Calculated properties

Task: estimate the DFT-r2SCAN result for nitrogen substituting for oxygen in amorphous indium gallium zinc oxide (In:Ga:Zn = 3:1:2) (EF at the CBM, chemical potentials referenced to ½N2 and ½O2) (remark: a learned potential made the glass; not checked against measurements, and a related check on crystals missed; a single hole may be bound too weakly).
Answer: standard deviation over sites of the formation energy (charge 0) 0.12 eV

Q: What does DFT-r2SCAN give for interstitial H in rutile TiO2 in P42/mnm (charge +1, atom: Ti with 6 O at 1.86 to 2.11 Å and 1 H at 2.37 Å, 2.4 Å from the defect)?
A: The Bader charge of Ti (ground state) is 2.32 e and the change in the Bader charge of Ti (from the perfect crystal) is -0.02 e.

Task: estimate the DFT-PBEsol result for substitutional P on Si sites at the (103)[010] symmetric tilt grain boundary of C11b-WSi2 (one impurity atom per 1.00 nm²) (remark: not checked against measurements).
Answer: Rice-Wang change in the work of separation per solute atom (negative if embrittling) (solute at its most stable site on either fracture surface) -0.82 eV

Task: estimate the PBE0-D4//rev-vdW-DF2 result for the sublimation 1/2 Hf2(dmap)2(OiPr)6(s) → HfC14H33NO4(g) (hypothetical molecular crystal isostructural with the Zr analogue, space group P-1, 2 f.u. per primitive cell, ordered approximation to a disordered crystal) (remark: the same calculation in rev-vdW-DF2 missed its lab check on differences between like compounds).
Answer: static sublimation energy (no vibrations) 141.0 kJ/mol and sublimation enthalpy at 298 K (estimated as the static energy minus 2RT) 136.1 kJ/mol

Q: What does scalar-relativistic CCSD(T) give for an isolated pair of neutral Mg and S atoms (lowest electronic state found, relative to the separate atoms) (remark: not checked against measurements)?
A: The interaction energy (1.5 Å apart) is 5.798 eV, the interaction energy (1.6 Å apart) is 2.755 eV, the interaction energy (1.8 Å apart) is -0.635 eV and the interaction energy (2 Å apart) is -1.859 eV.

Q: What does r²SCAN on HSE06 geometries give for N on O's site next to a vacancy of O in alpha-Al2O3 in R-3c (charge 0, spin 1/2, about C1 symmetry, nucleus: Al with 5 O at 1.84 to 1.94 Å, 3.39 Å from the atom with the most spin) (remark: the isotropic part lacks core polarization)?
A: The isotropic ²⁷Al hyperfine coupling a is 186 MHz and the axial ²⁷Al hyperfine coupling b (A∥ = a + 2b) is 14.0 MHz.

Task: estimate the LAK + defect scattering theory result for Al vacancy in Al5W in P6322 (the 6g Al site) (remark: not checked against measurements; only the initial slope, as a whole at.% may add far less; may not be converged with the cell's size).
Answer: residual resistivity in the dilute limit (averaged over directions) 11.2 μΩ cm per at.%

Q: What does DFT-r2SCAN give for a Zn_i center in germanium (Ge) (in the energetically most favorable arrangement on its migration route) (remark: this method missed its lab check)?
A: The relaxation volume (charge +2, Fermi level at the valence band top) is 17.4 Å³ and the relaxation volume (charge +2, Fermi level at the conduction band bottom) is 32.3 Å³.

Q: What does rev-vdW-DF2 give for few-layer MoS2 (5 layers, stacked AbA BaB AbA BaB AbA) (anion positions in capital letters, lowest atomic plane first) (remark: not checked against measurements)?
A: The mean electrostatic potential at layer 2's atoms minus layer 1's (from the bottom) is 8.6 mV, the mean electrostatic potential at layer 3's atoms minus layer 2's (from the bottom) is 0.1 mV, the mean electrostatic potential at layer 4's atoms minus layer 3's (from the bottom) is -0.1 mV and the mean electrostatic potential at layer 5's atoms minus layer 4's (from the bottom) is -8.6 mV.

Q: What does DFT-r2SCAN give for an O atom (bonded to 2 Ga and 1 Zn; 3.94 Å from the defect) at an O vacancy (charge 0; the missing O was bonded to 3 In and 1 Zn; nearest metals In at 1.5 Å, In at 2.0 Å, In at 2.4 Å, Zn at 2.5 Å and Zn at 3.1 Å) in amorphous InGaZnO4 (remark: such values missed their lab check; a learned potential made the glass)?
A: The quadrupole coupling C_Q of ¹⁷O is 3.65 MHz and the field-gradient asymmetry η is 0.84.

Task: estimate the DFT-HSE06 result for a Fe_Ga center in gallium(III) nitride (GaN) (remark: less sure for a partly filled d or f shell; the host's gap may be too narrow; this method missed its lab check).
Answer: transition level above valence band (0/-1) 2.72 eV and transition level below conduction band (0/-1) 0.49 eV
In experiments on GaN (P63mc), the defect level below the conduction band is 0.5 eV (for Fe, acceptor-like trap, approximate) and the defect level below the conduction band is 0.58 eV (for Fe, acceptor, Ga site, electron trap E3, DLTS).

Q: What does B2GP-PLYP-D3(BJ)//ωB97X-D3(BJ) give for the gas-phase dissociative electron attachment e⁻ + SnMe3(iPr) → SnMe3⁻ + iPr (remark: not checked against measurements)?
A: The thermochemical threshold energy at 0 K is 1.08 eV.

Q: What does r²SCAN with half a core hole give for an O atom (neighbours Zn at 1.98 Å (which has 4 O), Zn at 2.03 Å (4 O), In at 2.18 Å (6 O), In at 2.23 Å (6 O)) in amorphous In-Ga-Zn oxide (In:Ga:Zn = 2:1:2) (defect-free, quenched sample 2, 1 eV broadening, energy scale calibrated to ZnO's measured peak) (remark: not checked against measurements; a learned potential made the glass)?
A: The peak cross-section of the O K-edge absorption (1st of 2 peaks) is 1.04 Mb and the peak cross-section of the O K-edge absorption (2nd of 2 peaks) is 1.13 Mb.

Q: What does DFT-r2SCAN give for an interfacial Si dangling bond with two Si and one Ge neighbours at HfO2/SiO2 on Si0.75Ge0.25(001) coherently strained to Si (d = 0.5 Å into Si0.75Ge0.25, measured from interface 1 (SiO2 on the upper (001) face of Si0.75Ge0.25)) (remark: one site in one model; the same calculation in HSE06 failed its lab check on Si and SiC)?
A: The effective correlation energy U (charge 0) is 0.61 eV.

Task: estimate the transition-state theory on rev-vdW-DF2//r²SCAN+rVV10 result for tetrakis(dimethylamido)titanium adsorbed on a full inhibitor layer of bis(dimethylamino)dimethylsilane (bound by SiMe2(NMe2)2 → SiC6H17N2* + ½ H2; 1.9 per nm²), less one molecule per cell, on clean Ru(0001) surface (cell footprint 1.57 nm², gas pressure set to 10 Pa) (remark: not checked against measurements; it binds more strongly between the inhibitors; rates may be too high at low temperature; with estimated vibrations).
Answer: log10 of the equilibrium fractional coverage by the intact molecule, ignoring reactions (250 °C) -6.1

Q: What does harmonic transition-state theory on optB88-vdW//rev-vdW-DF2 give for the reaction TiCpCl3* → Ti(cyclo[CCHCHCHCH])Cl3* + H* on Si-terminated C54-TiSi2(111) (remark: the same calculation in rev-vdW-DF2 missed its lab check on barriers)?
A: The log10 of the forward rate constant in s⁻¹ (200 °C) is 3.1, the log10 of the forward rate constant in s⁻¹ (300 °C) is 4.8, the log10 of the forward rate constant in s⁻¹ (400 °C) is 5.9, the log10 of the backward rate constant in s⁻¹ (300 °C, per site at unit coverages) is 3.6 and the log10 of the reaction probability per collision from the gas (300 °C) is -6.4.

Q: What does transition-state theory on optB88-vdW//r²SCAN+rVV10 give for bis(ethylcyclopentadienyl)ruthenium adsorbed on a full inhibitor layer of aniline (bound by aniline → C6H6N* + ½ H2; 4.5 per nm²), less one molecule per cell, on TiN(100) (clean surface) (slab cell with a surface area of 1.78 nm²) (remark: not checked against measurements; its electronic state is in doubt; with estimated vibrations)?
A: The Arrhenius activation energy of molecular desorption (250 °C) is 0.95 eV, the log10 of the rate constant of molecular desorption in s⁻¹ (150 °C) is 7.0, the log10 of the rate constant of molecular desorption in s⁻¹ (250 °C) is 9.1 and the log10 of the rate constant of molecular desorption in s⁻¹ (350 °C) is 10.6.

Task: estimate the r²SCAN+rVV10 result for the reaction Ru(tmm)(CO)3 → Ru(tmm)(CO)2* + CO* (Ru(tmm)(CO)3 = tricarbonyl(trimethylenemethane)ruthenium) at a full inhibitor layer of ethanol (bound by EtOH → C2H5O* + ½ H2; 4.2 per nm²), less one molecule per cell, on clean Pt(111) surface (slab cell with a surface area of 1.67 nm²).
Answer: reacting Ru-C distance at the transition state 2.55 Å, reacting Ru-Pt distance at the transition state 2.66 Å and reacting C-Pt distance at the transition state 2.02 Å

Q: What does DFT-r2SCAN give for polar orthorhombic (Pca21) HfO2 with Si on 6.25% of the cation sites ((111) film at 0% biaxial strain, one quasi-random Hf30Si2O64 cell, single domain, axis 1 the long one and 3 along the polarization as counted from fluorite) (remark: not checked against measurements)?
A: The elastic constant C44 is 88 GPa, the elastic constant C55 is 34 GPa and the elastic constant C66 is 100 GPa.

Task: estimate the DFT-PBEsol result for Ba4Bi3 in I-43d (DFT-r2SCAN optimised crystal structure) (remark: without dispersion, so weakly bound layers or chains may lie too far apart).
Answer: mean Fermi velocity 2.07 ×10⁵ m/s

Q: What does HSE06 on r²SCAN geometries give for one C atom replacing one Si atom at the (4,2)-type single Shockley SF on (0001) in carborundum (SiC) in P6_3mc (6H, Zhdanov sequence towards the Si face, q = 0) (remark: not checked against measurements)?
A: The segregation energy (on the site nearest the fault plane, negative if bound) is 0.030 eV and the segregation energy (on the lowest site near the fault, negative if bound) is 0.009 eV.

Q: What does r²SCAN+rVV10 give for the removal of one surface atom as Ni(g) on initially clean Ni(100) after adsorption of 4.2 H atoms per nm² (A = 0.96 nm² per surface cell) (remark: not checked against measurements; a rebuilt layer, which a real surface needn't reach; an upper bound; its electronic state is in doubt)?
A: The removal energy (at the easiest site found, with any ligands taken from the surface) is 5.75 eV.

Task: estimate the LC-ωPBE + transition-state theory with a kT/h prefactor result for an N dangling bond (backed by two Si) near the interface of Si3N4 on the polar faces of Al0.25Ga0.75N (5.2 Å into the amorphous Si3N4 from interface 1, the metal face, (0001), of Al0.25Ga0.75N against Si3N4, total charge 0, reaction: N• + H2 → N-H + H) (remark: one path at one site in one model; not checked against measurements).
Answer: log10 of the zero-point-corrected forward rate per second (at 125 °C) 5.1, log10 of the zero-point-corrected forward rate per second (at 400 °C) 8.5, log10 of the zero-point-corrected reverse rate per second (at 125 °C) 1.1 and log10 of the zero-point-corrected reverse rate per second (at 400 °C) 6.1

Task: estimate the DFT-r2SCAN result for O at the [1-10]-tilt Σ11 (332) symmetric grain boundary in fcc Cu (solute coverage 0.83 atoms/nm²) (remark: this method missed its lab check).
Answer: segregation energy from its most stable site in bulk Cu (negative if bound) (most stable site) -1.00 eV

Task: estimate the HSE06 on r²SCAN geometries result for an O atom (neighbours Ga at 1.91 Å (which has 4 O), Zn at 1.99 Å (5 O), Ga at 2.02 Å (5 O), Zn at 2.14 Å (4 O); 2.33 Å from the defect) at an O vacancy holding two H (charge +1; as two H on metals; the missing O was bonded to 3 Ga and 1 Zn; nearest metals Ga at 1.8 Å, Ga at 2.0 Å, Ga at 2.4 Å, Zn at 2.5 Å and Ga at 3.5 Å) in amorphous indium gallium zinc oxide with an atomic ratio of In:Ga:Zn = 1:4:1 (remark: a learned potential made the glass; the structure isn't a minimum in HSE06; this form is never the stable one in HSE06).
Answer: net s spin on the atom (in its PAW sphere) 0.007 electrons and net p spin on the atom (in its PAW sphere) 0.100 electrons

Q: What does r²SCAN+rVV10 give for aluminum-doped Hf0.5Zr0.5O2, monoclinic P21/c polymorph, 6.25% cation-site substitution, 1.56% of O sites vacant as compensation (polar-phase (111) in-plane lattice, ε∥ = -2%, this phase in its lowest-energy epitaxial orientation, single quasirandom Hf15Zr15Al2O63 supercell) (remark: the monoclinic phase is strongly distorted)?
A: The mean Born effective charge of Al is 3.31 e, the mean Born effective charge of Hf is 5.13 e, the mean Born effective charge of Zr is 5.25 e and the mean Born effective charge of O is -2.58 e.

Q: What does DFT (LDA) give for a 3-layer stack of H-MoTe2 in AbA CaC AcA stacking (anion positions in capital letters, lowest atomic plane first) (remark: not checked against measurements)?
A: The lattice constant (fixed at the lone layer's) is 3.465 Å, the electrostatic potential step (vacuum above minus below) is 68.9 mV and the out-of-plane 2D polarization (positive upward) is 0.610 pC/m.

Task: estimate the RPBE//rev-vdW-DF2 result for Zr(CH3NCH2)(N(CH3)2) adsorbed on Si-terminated ZrSi2(021) (axes c < a < b) (remark: the same calculation in rev-vdW-DF2 missed its lab check).
Answer: formation energy (against Zr(s), CH4(g), NH3(g) and H2(g)) 3.28 eV

Task: estimate the scalar-relativistic PBE0 result for the isolated neutral Sn–Ir diatomic system (lowest-energy state found, with respect to the isolated atoms) (remark: not checked against measurements; lacks spin-orbit coupling, which matters here).
Answer: interaction energy (1.8 Å apart) 5.113 eV, interaction energy (2 Å apart) -1.096 eV and interaction energy (2.2 Å apart) -3.288 eV

Q: What does optB88-vdW//r²SCAN+rVV10 give for the reaction O-H* + BuCN → O-(BuCN·H)* (BuCN = pentanenitrile) on amorphous HfO2 with 6.7 OH per nm² (1.19 nm² cell) (remark: not checked against measurements; one patch of a glass that a learned potential made)?
A: The reaction energy (from the separated reactants to the adsorbed products) is -1.16 eV.

Task: estimate the RPBE//rev-vdW-DF2 result for CH2CH2OH on the (111) surface of iridium precovered with 11.6 fluorine atoms per nm² (lateral cell area: 1.03 nm²) (remark: the same calculation in rev-vdW-DF2 missed its lab check on clean surfaces).
Answer: formation energy (against CH4(g), H2O(g) and H2(g)) 1.57 eV and change in adsorption energy from the clean surface (positive if weaker) -0.84 eV

Q: What does PBE0-D3(BJ) give for gaseous Ru(CH3)Cp(CO)2?
A: The dipole moment is 3.34 D, the HOMO energy is -6.70 eV, the computed HOMO-LUMO gap is 6.01 eV, the zero-point energy is 365.4 kJ/mol and the standard entropy at 298 K is 435 J/(mol K).